PBEsol+DMFT run on Al₅Co₄Ti (#123) finished: largest lasting magnetic moment of any d shell in the paramagnetic regime = 0.293 μB, largest instantaneous d-shell magnetic moment = 1.663 μB
PBEsol+DMFT run on Al₈FeRh₂ (#71), (001) face, t_film = 5.3 Å (remark: not the ground state) finished: largest lasting magnetic moment of any d shell in the paramagnetic regime = 0.531 μB, largest instantaneous d-shell magnetic moment = 1.827 μB, QP mass enhancement = 1.283